DFT results

crystal & space group & case & theory & remark & result \\
\hline
HfZr$_{4}$Zn (110) & P4/mmm, #123 & film thickness 4.4 Å & r²SCAN+SOC & - & work function 4.01 eV \\
NbSe$_{3}$ & P2$_{1}$/m, #11 & - & SevenNet-0 (machine-learned potential) & doubtful: it includes the strain energy of another functional's geometry & formation energy -0.65 eV per atom \\
ThPo$_{2}$Br$_{2}$ (001) & C2/m, #12 & film thickness 6.7 Å & PBEsol & - & electron affinity 4.25 eV \\
LaAuAs & P6$_{3}$/mmc, #194 & - & SevenNet-l3i5 (machine-learned potential) & doubtful: it relaxed to a cell whose proportions differ from the given one's by over 8% & shear modulus (Hill average) 26.04 GPa; Young's modulus (Hill average) 69.54 GPa; elastic constant C11 135.7 GPa; elastic constant C12 76.55 GPa; elastic constant C13 45.26 GPa; elastic constant C33 74.80 GPa \\
LaAgOSe (100) & P4/nmm, #129 & film thickness 10.2 Å & LDA & - & ionization energy 3.97 eV \\
Al2PAs & P4/mmm & - & MACE-MPA-0 (machine-learned potential) & - & elastic constant C44 40.60 GPa; Poisson's ratio (Hill average) 0.291; longitudinal speed of sound in a polycrystal 6.452 km/s; transverse speed of sound in a polycrystal 3.502 km/s; elastic Debye temperature 450.4 K \\
MgHf$_{2}$C & R3m, #160 & chlorine-for-carbon substitution (ClC), 1/7 substitution & r2SCAN & - & substitution energy 1.76 eV \\
Zr$_{5}$Rh$_{2}$Pt & Fmmm, #69 & - & r2SCAN & - & density of states within about 0.4 eV of the Fermi level 1.067 states/eV per atom \\
Cu$_{2}$SnBr$_{6}$ & R-3, #148 & - & HISS & - & calculated smallest direct gap 2.139 eV \\
Sc3NiZn2 & P4/mmm & - & HSE06 & doubtful: it includes the strain energy of another functional's geometry & formation energy -0.43 eV per atom \\
CoPtCu$_{3}$ & Cm, #8 & - & AM05 & - & density of states within about 0.4 eV of the Fermi level 0.696 states/eV per atom; spin polarisation near the Fermi level -49.08 %; largest spin moment on one atom 1.630 μB \\
TaNbMoP$_{3}$ & Amm2, #38 & neutral phosphorus vacancy (VP) (next to 2 Nb and 4 Ta), 30-site supercell, all Δμ = 0 relative to the elemental phases & r2SCAN & - & formation energy 4.33 eV \\